Simulation summary

Q: What does HISS give for a Si dangling bond (backed by three Si) near the interface of SiO2 on Si0.75Ge0.25(001) strained to Si (0.8 Å into the Si0.75Ge0.25 from interface 2, total charge -1, reaction: Si-H + H in a bond of the channel → bare Si + H2) (remark: one path at one site in one model; the bonds that change differ from those named; the same calculation in HSE06 missed its lab check)?
A: The energy of the transition state relative to the neutral dangling bond alone, H2 in the gas and an electron at the conduction edge of Si0.75Ge0.25 is 1.14 eV.